LAK on r2SCAN geometries predicts that an O atom (bonded to 1 In, 1 Ga and 2 Zn at 1.93 to 2.24 Å) in InGaZnO4 in a low-density amorphous state at 5.53 g/cm³ (non-defective cell, melt-quench realization 3) (remark: such values missed their lab check; a learned potential made the glass) has an electric quadrupole coupling constant C_Q of the O-17 nucleus of -2.55 MHz. r2SCAN+rVV10 predicts that a surface O atom (bonded to 2 Si; level with the surface's top heavy atom; one of 4 alike) of α-cristobalite SiO2(101) with 4.9 Si-H per nm² has a smallest bonded O–Si distance of 1.61 Å and an O-Si bond length (max) of 1.62 Å.